| Crystal | Space group | Case | measured | Theory | Remark | Surface energy σ [J/m2] |
|---|---|---|---|---|---|---|
| ordered AlAs0.5P0.5 | Pmc2_1 | (010)-oriented surface, 13.6 Å thick | - | DFT-PBEsol | - | 0.75 |
| TiSi2-type TiGe2 | - | (010)-oriented surface, 10.8 Å thick | - | DFT-r2SCAN | doubtful: it includes the strain energy of another functional's geometry | 1.34 |
| Cd3F2Br4 | I4/mmm | (100) surface, 4.0 Å film | - | DFT-PBEsol | - | 0.20 |
| Al3Ag | Pm-3m | (111) surface, 7.0 Å film | - | DFT-PBE | doubtful: it includes the strain energy of another functional's geometry | 0.55 |
| B19 WIr | Pmma | (001) surface, 9.7 Å film | - | DFT-r2SCAN | doubtful: it includes the strain energy of another functional's geometry | 2.70 |
| ordered Al0.75In0.25N | Cm | (010)-oriented surface, 8.0 Å thick | - | DFT-r2SCAN | - | 2.00 |
| CdO | F-43m | (110) surface, 9.0 Å film | CdO (Fm-3m): mean surface energy 0.5 J/m² (rough surface enthalpy from heat of dissolution of powder, heat of solution calorimetry) | MACE-MPA-0 (machine-learned potential) | - | 0.72 |
| ordered Hf0.5Zr0.5Si | P2_1/m | (010)-oriented surface, 7.6 Å thick | - | DFT-PBE | - | 1.82 |
| PdAg3 | P-6m2 | (11-20)-oriented surface, 5.6 Å thick | - | DFT-r2SCAN | - | 1.22 |
| Zr2VCoH6 | Amm2 | (010) surface, 3.6 Å film | - | DFT-r2SCAN | doubtful: it includes the strain energy of another functional's geometry | 1.49 |
| hieratite (K2SiF6) | - | (110)-oriented surface, 5.7 Å thick | - | PET-OMat-S (machine-learned potential) | - | 0.18 |
| B2 MnPd | Pm-3m | (110)-oriented surface, 8.7 Å thick | - | DFT-PBEsol | not the ground state | 1.58 |
| Ti3GaAl2 | P2/m | (001)-oriented surface, 6.9 Å thick | - | DFT-PBE | - | 1.72 |
| Fe5Ni | Cmmm | (010)-oriented surface, 6.0 Å thick | - | DFT-PBE | - | 2.46 |
| ScVC2 | R-3m | (10-10) surface, 4.4 Å film | - | PET-OMat-S (machine-learned potential) | - | 2.66 |
| CoNiAl2 | Pmma | (100)-oriented surface, 6.1 Å thick | - | MEAM (force field) | - | 1.69 |
| ilmenite LiNbO3 | - | (0001)-oriented surface, 18.5 Å thick | - | DFT (LDA) | - | 0.38 |
| MgZr2TiBi2 | Immm | (100) surface, 8.3 Å film | - | PET-MAD-S 1.6 (machine-learned potential) | - | 1.09 |
| Rb2PdC2 | P-3m1 | (11-20)-oriented surface, 10.9 Å thick | - | DFT-PBE | - | 0.28 |
| HfSnO4 | Cmmm | (010)-oriented surface, 6.9 Å thick | - | DFT-PBEsol | doubtful: it includes the strain energy of another functional's geometry | 1.09 |
| perovskite CaSnO3 | - | (001)-oriented surface, 11.2 Å thick | - | rigid-ion Morse (force field) | - | 1.78 |
| t-LaVO4 | - | (100)-oriented surface, 3.8 Å thick | - | WC | - | 0.54 |
| ordered Cd0.5Zn0.5Se | P3m1 | (11-20)-oriented surface, 12.4 Å thick | - | DFT-PBEsol | - | 0.28 |
| Bi2O2Se | I4/mmm | (101)-oriented surface, 11.1 Å thick | - | PET-OMAD-S (machine-learned potential) | - | 0.52 |